DFT results

1. ordered GeS₁.₂₅Te₀.₅Se₀.₂₅, two-dimensional (2D) nanosheet: PBE DOS near E_F (about ±0.2 eV) 0.284 states/eV per atom
2. HfZr2TiSi4 in Pm, +1% biaxial strain in the (001) plane: WC DOS near E_F (about ±0.2 eV) 0.282 states/eV per atom
3. BiP3Se2Te4 in Imm2, at 6 GPa: TPSS DOS near E_F (about ±0.2 eV) 0.511 states/eV per atom
4. orthorhombic Cu₂AuAg in Pmm2: PBE DOS near E_F (about ±0.2 eV) 0.323 states/eV per atom, average Fermi velocity 9.109 10⁵ m/s
5. tetragonal BaNi₂AsSb in I4mm, uniaxially strained by +4.5% along [001]: r²SCAN DOS near E_F (about ±0.2 eV) 0.690 states/eV per atom
6. β-V2N in P-31m, +1% uniaxial strain along [11-20]: PBEsol DOS near E_F (about ±0.2 eV) 0.557 states/eV per atom, energy difference ΔE with respect to the unstrained lattice 1.161 meV/atom, applied uniaxial stress (σ > 0 for tension) 3.675 GPa
7. Mn2Te3 in R-3c, -1.6% biaxial strain in the (0001) plane: r²SCAN DOS near E_F (about ±0.2 eV) 0.574 states/eV per atom, largest atomic spin magnetic moment 3.434 Bohr magnetons
8. orthorhombic MnFeCo₂Ni₄ in Pmm2, +4.5% [010]/[001] shear strain: PBEsol DOS near E_F (about ±0.2 eV) 0.985 states/eV per atom, spin polarisation near the Fermi level -9.50 %, largest atomic spin magnetic moment 2.887 Bohr magnetons, energy difference ΔE with respect to the unstrained lattice 10.22 meV/atom, shearing stress 6.878 GPa
9. monoclinic ordered AuGaS₁.₅Se₀.₅ in Pm: PBEsol DOS near E_F (about ±0.2 eV) 0.264 states/eV per atom
10. hexagonal ThSi (thorium monosilicide) in P6₃/mmc, wurtzite starting geometry: r²SCAN DOS near E_F (about ±0.2 eV) 0.206 states/eV per atom, average Fermi velocity 3.296 10⁵ m/s, relative energy vs. the Pnma polymorph 435.0 meV/atom
11. NbS₂ (niobium disulfide), two-dimensional (2D) nanosheet, with the lattice vectors of NbSe₂: r²SCAN DOS near E_F (about ±0.2 eV) 1.018 states/eV per atom
12. hexagonal CaMnS₃ in P6₃mc, with the lattice vectors of SrMnS₃: PBE (remark: doubtful) DOS near E_F (about ±0.2 eV) 0.164 states/eV per atom, spin polarisation near the Fermi level -43.09 %
13. rhombohedral TiWC₂ in R3̄m: AM05 DOS near E_F (about ±0.2 eV) 0.313 states/eV per atom, average Fermi velocity 6.005 10⁵ m/s
14. tetragonal Zr₂PtCu in P4/mmm: PBE DOS near E_F (about ±0.2 eV) 0.978 states/eV per atom
15. VSi4C4Sn in P3m1: PBE DOS near E_F (about ±0.2 eV) 0.329 states/eV per atom, spin polarisation near the Fermi level -0.20 %, largest atomic spin magnetic moment 1.689 Bohr magnetons
16. orthorhombic MoPAs in Cmc2₁: LDA DOS near E_F (about ±0.2 eV) 0.178 states/eV per atom
17. rhombohedral Zr₂HfNb₂N₅ in R3m: WC (remark: doubtful) DOS near E_F (about ±0.2 eV) 0.312 states/eV per atom
18. fluorite-type Al₂Cu: PBE DOS near E_F (about ±0.2 eV) 0.286 states/eV per atom, average Fermi velocity 11.45 10⁵ m/s
19. cubic Ru (ruthenium) in Fm3̄m: MS2 DOS near E_F (about ±0.2 eV) 1.013 states/eV per atom, average Fermi velocity 7.103 10⁵ m/s
20. Li4AgAlSn2 in C2/m: LDA DOS near E_F (about ±0.2 eV) 0.252 states/eV per atom
21. Hf5C2N3 in I4/mmm, +1.2% uniaxial strain along [001]: PBEsol DOS near E_F (about ±0.2 eV) 0.236 states/eV per atom, energy difference ΔE with respect to the unstrained lattice 2.818 meV/atom, applied uniaxial stress (σ > 0 for tension) 6.491 GPa
22. trigonal Si₆O in P3̄1m: rev-vdW-DF2 DOS near E_F (about ±0.2 eV) 0.351 states/eV per atom
23. MoS2, sheet, on the lattice of TaS2: PBE DOS near E_F (about ±0.2 eV) 0.437 states/eV per atom
24. hexagonal titanium diboride, -3% (112̄0) biaxial strain, out-of-plane dimension fixed: RPBE DOS near E_F (about ±0.2 eV) 0.118 states/eV per atom, energy difference ΔE with respect to the unstrained lattice 33.29 meV/atom, avg. in-plane stress (+ = tension) -21.79 GPa